First-principles data

compound & system & theory & remark & result \\
\hline
4H-SiC & Gd-on-C substitution, lattice site of multiplicity 2 and Wyckoff letter a, bonded to 4 Si, bond lengths averaging 1.89 Å & r²SCAN with HSE06 band edges & a charge may not be stable; such peaks were too low in GaN; this method missed its lab check on levels & emission maximum assuming radiative hole capture by a center of charge -1 2.39 eV \\
gas-phase dissociative ionization e⁻ + Cu(NEtMe) → Cu⁺ + NEtMe + 2 e⁻ & - & PBE0-D3(BJ)//ωB97X-D3(BJ) & not checked against measurements & thermochemical onset at 0 K 9.73 eV \\
the gas-phase dissociation GaH2(PH3) → GaH(PH3) + H & - & B2GP-PLYP-D3(BJ)//ωB97X-D3(BJ) & not checked against measurements & dissociation energy at 0 K 1.88 eV \\
gas-phase dissociative electron attachment e⁻ + MgCl(NHtBu) → MgCl + NHtBu⁻ & - & r²SCAN-D4//ωB97X-D3(BJ) & not checked against measurements & thermochemical onset at 0 K 2.42 eV \\
a-Al2O3 surface, F surface density 7.2 nm⁻² & reaction Al* + F* + Zn(C2H5)2(g) → Al(C2H5)* + ZnF(C2H5)(g) at a top Al atom (originally bonded to 2 O and 2 F), 1.11 nm² supercell & rev-vdW-DF2//r²SCAN+rVV10 & not checked against measurements; one patch of a glass that a learned potential made; the surface is metastable, as it has a lower form & ΔE_uptake of the ligand 0.57 eV \\
reaction CCHC* → CHC* + C* on Ru(0001) precovered with 3.9 CN per nm² & supercell area of 1.02 nm² & harmonic transition-state theory on RPBE//rev-vdW-DF2 & the layer rearranges into a higher form than its reference, and a lower one may exist & log10 of the forward rate constant in s⁻¹ at 200 °C 1.0; log10 of the forward rate constant in s⁻¹ at 300 °C 3.2; log10 of the forward rate constant in s⁻¹ at 400 °C 4.8 \\
He–Sb pair (neutral atoms, isolated) & lowest-energy electronic solution found, head-on encounter, energy as E_CM & scalar-relativistic PBE0 & not checked against measurements & r_min(E = 1 eV) 2.118 Å; r_min(E = 3 eV) 1.590 Å; r_min(E = 10 eV) 1.207 Å; r_min(E = 30 eV) 0.947 Å; r_min(E = 100 eV) 0.681 Å; r_min(E = 300 eV) 0.4609 Å \\
Be–Ge pair (neutral atoms, isolated) & lowest-energy state found, with respect to the isolated atoms & scalar-relativistic CCSD(T) & not checked against measurements & E_int at R = 1.4 Å 6.007 eV; E_int at R = 1.5 Å 3.464 eV; E_int at R = 1.6 Å 1.726 eV; E_int at R = 1.8 Å -0.219 eV \\
regular gallium-oxygen bond near the interface of amorphous Al2O3 on amorphous In3GaZn2O8 & 0.4 Å into the amorphous Al2O3 from interface 1, total charge 0, reaction: Ga-O + HF → Ga-F + H-O & r²SCAN+rVV10 & one path at one site in one model; not checked against measurements & activation energy of the forward reaction 0.24 eV \\
a-InZnO (In:Zn = 1:1) & O atom (bonded to 2 In and 2 Zn; 2.78 Å from the defect) at an O vacancy holding two H (charge 0; as two H on metals; the missing O was bonded to 2 In and 1 Zn; nearest metals Zn at 1.9 Å, In at 2.0 Å, In at 2.1 Å, In at 3.1 Å and In at 3.4 Å) & DFT-r2SCAN & such values missed their lab check; a learned potential made the glass; includes a lasting rearrangement of the glass & oxygen-17 quadrupolar coupling C_Q 2.13 MHz; asymmetry parameter η of the electric field gradient tensor 0.31 \\
an α-In2Se3-type monolayer of In2S3 & at -4% biaxial strain, in a form that is polar, but stacked as AbBaC, on the polar form's lattice & DFT-r2SCAN & not checked against measurements & energy relative to the polar phase 8.94 meV per 5-atom cell \\
amorphous InGaZnO4 with a low mass density of 5.53 g cm⁻³ & O atom (bonded to 2 In and 1 Ga; 2.44 Å from the defect) at interstitial H (charge -1; as H on metal; nearest metals In at 1.8 Å, In at 2.0 Å, In at 3.3 Å, Zn at 3.4 Å and Ga at 3.4 Å) & HSE06 on r²SCAN geometries & such values missed their lab check; a learned potential made the glass; usually not the lowest form at this charge & oxygen-17 quadrupolar coupling C_Q 5.86 MHz \\
Pca21-phase HfO2 doped with 6.25% Y and 3.12% Ce (cation-site basis) and containing 1.56% compensating O vacancies (O-site basis) & stress-free boundary conditions, one quasirandom Hf29Y2CeO63 simulation cell, whole-cell polarization switching that swaps polar and spacer layers & r²SCAN+rVV10 & - & average anion displacement relative to the cations 0.514 Å; average dynamical charge per anion along the switching path -1.94 e \\
perovskite SrTiO3:Ba (1 Ba_Sr per 4 f.u.) & (111) film clamped to the lattice of SrRuO3, space group Pm & DFT-PBEsol & not checked against measurements; for one orientation of the dopants & strain energy E_strain relative to the zero-stress cell 2.1 meV per formula unit; in-plane stress (σ_xx + σ_yy)/2 (tensile positive) -1.4 GPa; applied biaxial strain (positive for tension) -0.45 % \\
the Σ5 (430)/(100)[001] asymmetric tilt grain boundary in diamond-cubic Ge & - & DFT-r2SCAN & from thin grains and few k-points, so it can be tenths of an eV off; the two grains' band edges are offset, which narrows the gap & highest filled level measured from the bulk valence band maximum -0.17 eV; lowest unoccupied state relative to the bulk CB minimum 0.23 eV \\
Be–Br pair (neutral atoms, isolated) & lowest-energy state found, with respect to the isolated atoms & scalar-relativistic LDA & not checked against measurements & E_int at R = 0.8 Å 75.23 eV; E_int at R = 0.9 Å 49.23 eV; E_int at R = 1 Å 31.54 eV; E_int at R = 1.1 Å 19.22 eV; E_int at R = 1.2 Å 10.73 eV; E_int at R = 1.3 Å 5.021 eV \\